HSE06@PBE run on Ge3Si3N8 [Pm] finished: theoretical bandgap energy = 4.57 eV
DFT (PBEsol) run on Sc2AlBiO6 [R3], -2% biaxial strain in the (0001) plane finished: cell length a = 5.277 angstrom, unit cell dimension c = 13.97 angstrom, crystallographic density D_x = 6.237 g/cc, average distance from each atom to its closest neighbor = 1.990 angstrom, smallest first-neighbour distance of bismuth = 2.293 angstrom, longest Bi–neighbour distance in the first coordination sphere = 2.438 angstrom
r2SCAN meta-GGA run on HfTiSn2S8 [C2/m] finished: electron effective mass m* = 0.26 mₑ
r2SCAN meta-GGA run on Ti2SiC [P-6m2] finished: theoretical bandgap energy = 0.00 eV
r2SCAN+rVV10 run on PbCdI4 [P3m1] (remark: without LO-TO splitting) finished: highest optical phonon frequency at Γ = 139 cm^-1
HSE06 hybrid DFT run on ScGe2SbTe5 [P3m1], +1.6% uniaxial strain along [1-100], other dimensions held finished: theoretical minimum direct band gap = 0.651 eV
DFT (PBEsol) run on Zr3CN2 [C2/m], C2/m order with 44% unlike pairs finished: atomic volume = 12.1 Å3/atom
PET-OMat-S (machine-learned potential) run on MoRu2Al [Fm-3m] finished: atomic volume = 14.2 Å3/atom
PET-OMat-S (machine-learned potential) run on CoRu [R-3m] (remark: not the ground state) finished: atomic volume = 12.4 Å3/atom
DFT (PBEsol) run on CrOCl, sheet finished: EA = 4.95 eV
DFT (PBEsol) run on Au3SbS3 [R3c] finished: atomic volume = 21.2 Å3/atom
r2SCAN meta-GGA run on GaSi2 [P-3m1] finished: mean magnitude of the group velocity on the Fermi surface = 13.21 10⁵ m/s
PBE+U run on Li4CoO3 [Cc] finished: cell length a = 9.962 angstrom, cell parameter along the b axis = 5.071 angstrom, unit cell dimension c = 6.892 angstrom, interaxial angle β in the conventional cell = 111.5 °
r2SCAN meta-GGA run on HfVW2Si4 [Pmm2], on the lattice of HfTiW2Si4 finished: near-Fermi-level density of states (DOS, window half-width ≈ 0.2 eV) = 0.522 states/eV per atom
DFT (PBE) run on ZrH [P42/mmc], on the lattice of TiH finished: theoretical bandgap energy = 0.00 eV
SevenNet-0 (machine-learned potential) run on wurtzite zinc monoxide finished: G_VRH = 38.38 GPa, E_Hill = 105.1 GPa, C11 = 186.4 GPa, C12 = 115.7 GPa, C13 = 98.31 GPa, C33 = 208.5 GPa [observed: shear modulus 46.3 GPa (wurtzite, single crystal, 298 K, Hill average from single-crystal constants, ultrasonic pulse), Young's modulus 123.6 GPa (single crystal, 298 K), C11 209.7 GPa (single crystal), C12 117.7 GPa (hexagonal), C13 106.1 GPa (300 K), C33 210.9 GPa (single crystal)]